First-principles data

rev-vdW-DF2 predicts that MoN(CO)₂ adsorbed on the Mo(110) surface has a minimum Mo-Mo bond length between adsorbate and surface of 2.50 Å, a smallest bond length between C of the adsorbate and Mo of the surface of 2.15 Å, a smallest bond length between O of the adsorbate and Mo of the surface of 2.11 Å, a smallest bond length between N of the adsorbate and Mo of the surface of 2.06 Å, a max. Mo-C bond length (adsorbate) of 2.33 Å and a Mo–O bond length in the adsorbate of 2.08 Å.
rev-vdW-DF2 predicts that Mo(NH3)Cl4 adsorbed on Mo/N-terminated β-Mo2N(001) has a minimum Mo-Mo bond length between adsorbate and surface of 2.89 Å, a smallest bond length between Cl of the adsorbate and Mo of the surface of 2.47 Å, a max. Mo-Cl bond length (adsorbate) of 2.46 Å, a Mo–N bond length in the adsorbate of 2.27 Å and a N–H bond length in the adsorbate of 1.02 Å.